[HSE] cubic MgO (magnesium oxide) (No. 225), magnesium-site vacancy (V_Mg), charge +1, spin 3/2, about C2v symmetry, nucleus: Mg with 6 O at 2.06 to 2.13 Å, 2.12 Å from the atom with the most spin, mean of 2 alike (remark: HSE06, which gave the structure, may spread the hole too far; the isotropic part lacks core polarization): ²⁵Mg isotropic hyperfine coupling constant = 1.26 MHz, axial component b of the ²⁵Mg hyperfine tensor (A∥ = A_iso + 2b) = 0.07 MHz
[DD-PBE0 on HSE06 geometries] m-hafnium oxide, pair made of a nitrogen atom occupying an oxygen lattice site and a magnesium atom occupying a hafnium lattice site (N_O–Mg_Hf), charge +2, spin 1/2, on the O site with 3 Hf at a mean 2.08 Å, about C1 symmetry, nucleus: Mg with 4 O at 1.93 to 2.02 Å and 1 N at 2.03 Å, part of the defect, 2.03 Å from the atom with the most spin (remark: the isotropic part lacks core polarization): ²⁵Mg isotropic hyperfine coupling constant = -12.3 MHz, axial component b of the ²⁵Mg hyperfine tensor (A∥ = A_iso + 2b) = -1.57 MHz
[r²SCAN on HSE06 geometries] α-quartz silica, pair made of a nitrogen atom occupying an oxygen lattice site and a magnesium atom occupying a silicon lattice site (N_O–Mg_Si), charge +2, spin 1/2, about C1 symmetry, nucleus: Mg with 4 O at 1.82 to 2.14 Å, part of the defect, 2.88 Å from the atom with the most spin (remark: the isotropic part lacks core polarization): ²⁵Mg isotropic hyperfine coupling constant = -2.88 MHz, axial component b of the ²⁵Mg hyperfine tensor (A∥ = A_iso + 2b) = -0.33 MHz
[r²SCAN on HSE06 geometries] alpha-alumina (No. 167), pair made of an oxygen-site vacancy and a magnesium atom occupying an aluminum lattice site (V_O–Mg_Al), charge 0, spin 1/2, about C1 symmetry, nucleus: Mg with 5 O at 1.94 to 2.08 Å, part of the defect, 3.28 Å from the atom with the most spin (remark: the isotropic part lacks core polarization): ²⁵Mg isotropic hyperfine coupling constant = -19.9 MHz, axial component b of the ²⁵Mg hyperfine tensor (A∥ = A_iso + 2b) = -2.22 MHz
[HSE] β-Si3N4 (P63/m), Mg on Si's site next to a vacancy of N, charge -2, spin 1/2, on the N site with 3 Si at a mean 1.73 Å, about Cs symmetry, nucleus: Mg with 3 N at 1.99 to 2.00 Å, part of the defect, 2.72 Å from the atom with the most spin (remark: the isotropic part lacks core polarization): ²⁵Mg isotropic hyperfine coupling constant = 1.69 MHz, axial component b of the ²⁵Mg hyperfine tensor (A∥ = A_iso + 2b) = -1.09 MHz